Simulation summary

At the rev-vdW-DF2 level, Ru(cod)(CO)3 adsorbed on Ru(0001) precovered with 10.1 H per nm² (1.59 nm² cell, cod: 1,5-cyclooctadiene) (remark: a bond is so stretched that an adsorbate may be little more than its pieces; a ligand is bound by another atom than usual; the search may have missed a lower arrangement of the layer) shows a nearest-neighbour distance from adsorbate Ru to surface Ru of 2.77 Å, a minimum bond length from adsorbed-species carbon to surface ruthenium of 2.01 Å, a minimum bond length from adsorbed-species oxygen to surface ruthenium of 2.14 Å, a maximum Ru-C bond length within the adsorbate of 2.40 Å, a longest carbon-carbon bond length in the adsorbate of 1.55 Å and a maximum C-O bond length within the adsorbate of 1.26 Å. According to rev-vdW-DF2, RuCp2 adsorbed on bare RuAl(110) (coverage 1.00 per nm², intact) (remark: partly dissociated, with a bond stretched by over 18%; at best metastable, as a reacted form is lower in r2SCAN+rVV10) has a nearest adsorbate Ru–surface Ru bond distance of 2.45 Å.